crystal  method  transition-state Al–C bond length for the bond being broken [Å]  TS C···H distance (bond formation) [Å]  magnitude of the TS imaginary frequency with the slab atoms held fixed [cm⁻¹]  net Bader charge on the adsorbate in the activated complex [e]  zero-point energy contribution to the forward activation barrier [eV]
the reaction Al(C2H5)* + H* → Al* + C2H6* on Al/Co-terminated CoAl(110)  rev-vdW-DF2  2.18  1.46  1258  0.78  -0.02